Computed values

## Bi4S4Br3Cl (Pm)
hybrid DFT (HSE06) results
remark: doubtful: it includes the strain energy of another functional's geometry
energy of mixing from BiSBr and BiSCl in the Pnma structure: 1.304 meV/atom